First-principles data

Formula, Space group, Case, Method, Remark, Result
amorphous In-Zn oxide (In:Zn = 5:1), -, "O atom (neighbours In at 2.08 Å (which has 4 O), In at 2.10 Å (5 O), In at 2.17 Å (6 O); 2.49 Å from the defect) at interstitial H (charge -1; as H on metal; nearest metals In at 1.8 Å, In at 1.9 Å, In at 2.1 Å, Zn at 3.1 Å and In at 3.4 Å)", r²SCAN ΔSCF, "not checked against measurements; a learned potential made the glass; the structure isn't a minimum in HSE06; usually not the lowest form at this charge; without the cell's charged background, about 0.2 eV higher per unit of positive charge", O 1s BE shift vs. mean O BE of the defect-free film -0.62 eV
rhombohedral LiTaO3, R3c, "LiNbO3-type structure, in biaxial tension in (0001), equal strains in the plane, free along its normal", r²SCAN, the structure may change to another form before the highest stress; past the first instability in r2SCAN, Li-O bond length (most elongated bond) under a biaxial strain of 14.5% 3.057 Å; Li-O bond length (most elongated bond) under a biaxial strain of 15% 3.064 Å; Li-O bond length (most elongated bond) under a biaxial strain of 16% 3.083 Å; Li-O bond length (most elongated bond) under a biaxial strain of 18% 3.121 Å; Li-O bond length (most elongated bond) under a biaxial strain of 20% 3.156 Å; Li-O bond length (most elongated bond) under a biaxial strain of 22% 3.193 Å
hexagonal Ru, P63/mmc, "(0001) cleavage through a layer of substitutional Al on Ru sites, 7.9 Al per nm² or 1 per 2 primitive cells of the plane, neutral cell, cut between atomic planes 2.13 Å apart", RPBE on rescaled r²SCAN geometries, the same calculation in r2SCAN missed its lab check; may be of another magnetic state, "E_seg per Al atom (bulk → relaxed cleavage surface, negative values weaken cohesion) -0.72 eV; relative change in relaxed cleavage energy compared with the pristine crystal -18.2 %"
bare Cu(111), -, "surface Cu atom (bonded to 9 Cu, and to C of the adsorbate; 0.2 Å above the adsorbate-free surface's top heavy atom; one of 2 alike) beside intact adsorbed tricarbonyl(1,3-cyclohexadiene)ruthenium, coverage 1.14 per nm²", PBEsol ΔSCF on r²SCAN+rVV10 geometries, "its lab check passed, but had no case like this; partly dissociated, with a bond stretched by over 18%; at best metastable, as a reacted form is lower", Cu 2p3/2 core-level binding energy relative to EF (calibrated against one experimental peak) 932.89 eV; Cu 2p3/2 binding energy shift relative to the substrate peak 0.08 eV
cubic GaSb, F-43m, "interstitial beryllium at the 90° Shockley partial with an antimony core, Burgers vector 1/6⟨112⟩, line along ⟨110⟩, glide plane (111), core structure: glide set, with the double-period reconstruction, one defect per 17.3 Å of line", r²SCAN, -, "nearest-neighbor distance of Be in bulk, q = 0 2.46 Å; Löwdin charge of Be in the bulk, charge state 0 1.31 e; ΔV_rel (bulk, q = 0) 4.2 Å³"
amorphous indium-zinc oxide (1:2 In:Zn), -, "O atom (bonded to 2 In and 2 Zn; 2.44 Å from the defect) at an O vacancy (charge +2; the missing O was bonded to 1 In and 3 Zn; nearest metals Zn at 2.3 Å, In at 2.4 Å, Zn at 2.8 Å, Zn at 2.9 Å and Zn at 3.0 Å)", r²SCAN, such values missed their lab check; a learned potential made the glass, ¹⁷O quadrupolar coupling constant C_Q -4.56 MHz; η (EFG) 0.31
F on N's site with added H near the interface of SiO2 on the polar faces of GaN, -, "3.2 Å into the GaN from interface 1, the Ga face, (0001), of GaN against SiO2", HSE06, one site in one model; not checked against measurements, passivation energy ΔE_pass w.r.t. molecular H2 at EF − E_VBM = Eg/2 in GaN (< 0 if exothermic) 0.66 eV
baddeleyite-type HfO2, -, "V(O)-W(Hf) associate, charge -2, spin 1, on the O site with 3 Hf at a mean 2.08 Å, about C1 symmetry, nucleus: Hf with 6 O at 2.06 to 2.38 Å and 1 W at 2.75 Å, 2.75 Å from the atom with the most spin", DD-PBE0 on HSE06 geometries, hardly checked against measurements for such a metal; the ground state is unsure; the isotropic part lacks core polarization, isotropic hyperfine coupling constant of ¹⁷⁷Hf -22.5 MHz; ¹⁷⁷Hf anisotropic hyperfine parameter b (A∥ = a + 2b) -0.82 MHz
β-Si3N4(0001) surface with 6.0 Si-H and 6.0 NH groups per nm², -, "etch step (*N)2(*NH)SiH + H2O(g) → (*N)(*NH)SiH(OH) + *NH (H2O breaking the Si-N back bond (to *N)), 1.50 nm² cell", transition-state theory on rev-vdW-DF2//r²SCAN+rVV10, r2SCAN+rVV10 missed its lab check on barriers, log₁₀ of the barrier-crossing rate (s⁻¹ per free site) from the gas phase at 25 °C and 1 Torr -14.9; log₁₀ of the barrier-crossing rate (s⁻¹ per free site) from the gas phase at 250 °C and 1 Torr -7.8; log₁₀ of the barrier-crossing rate (s⁻¹ per free site) from the gas phase at 600 °C and 1 Torr -3.8; log10 of the rate constant in s⁻¹ for reaction from the adsorbed state at 25 °C -10.0; log10 of the rate constant in s⁻¹ for reaction from the adsorbed state at 250 °C -0.7; log10 of the rate constant in s⁻¹ for reaction from the adsorbed state at 600 °C 4.2
homogeneous gas reaction Al(C2H5)3 + Br → Al(C2H4)(C2H5)2 + HBr (abstraction by Br), -, -, r²SCAN-D4//ωB97X-D3(BJ), -, ΔH_rxn at 298 K -25.2 kJ/mol
α-cristobalite SiO2(101) with a single-silanol density of 4.9 nm⁻², -, "band of the umbrella of CH3 bonded to C (mixed with the wag of CH2 bonded to C and O; 2 modes per cell) at the reacting site after the step O-H* + SiMe3(OEt) → O-SiMe2(OEt)* + CH4, 1.6 nm² cell", rev-vdW-DF2, not checked against measurements; the product may have lower forms, IR band intensity per simulation cell (electric field along the surface normal) 0.8 km/mol
"Se-doped AlP (F-43m, 7.6×10²⁰ cm⁻³, 3.12% of P sites substituted)", -, "periodic array of neutral dopants, at the undoped r2SCAN lattice, no spin-orbit coupling", r²SCAN, not checked against measurements, "band velocity at EF normalised to the undoped value after correction for band folding by the dopant array 1.01; unfolded-band spectral weight at kF 92 %; Se-projected weight of the band at EF 2.8 %; projection of the pristine host band onto the atom the dopant replaces, at the Fermi surface 1.5 %"